We ran optB88-vdW on magnesiocoulsonite (MgV2O4) (remark: not the ground state) and found that its magnetic moment is 0.6 Bohr magnetons per atom.

When Ni2 O4 Pd1 (Cmmm, No. 65) is calculated with DFT-PBEsol, the magnetic moment is 0.0 Bohr magnetons per atom.

We ran WC on Cu4 Mg2 Pt1 Ru1 (I4/mmm, No. 139) and found that its magnetic moment is 0.0 Bohr magnetons per atom.

Experiment gives MnCo2Si (Fm-3m) a saturation moment per atom of 1.24 μB (bulk). When Heusler MnCo2Si is calculated with BLYP, the magnetic moment is 1.2 Bohr magnetons per atom.

When Co5 Fe1 (P-62m, No. 189) is calculated with DFT-r2SCAN, the magnetic moment is 1.9 Bohr magnetons per atom.

We ran LDA (VWN) on Al3 Co4 Si1 (Im-3m, No. 229) and found that its magnetic moment is 0.1 Bohr magnetons per atom.

When Co1 Nb2 Ni3 Si4 (C222, No. 21) is calculated with vdW-DF-C09, the magnetic moment is 0.1 Bohr magnetons per atom.

We ran LMBJ on Au1 Cs1 Mn1 Te2 (Cmme, No. 67) (remark: not the ground state) and found that its magnetic moment is 1.0 Bohr magnetons per atom.

When FeSb2 (I4/mcm) (on the lattice of FeBi2) is calculated with PBEsol+SOC, the magnetic moment is 0.8 Bohr magnetons per atom.

When In1 Nd1 Ni4 (F-43m, No. 216) is calculated with PBEsol+SOC, the magnetic moment is 0.5 Bohr magnetons per atom.

We ran DFT-r2SCAN on F6 Sr1 V1 (R-3m, No. 166) (on the lattice of BaVF6) and found that its magnetic moment is 0.1 Bohr magnetons per atom.

We ran optB86b-vdW on Mn1 Pb2 (I4/mcm, No. 140) (+3% shear strain between [110] and [001]) and found that its magnetic moment is 0.0 Bohr magnetons per atom.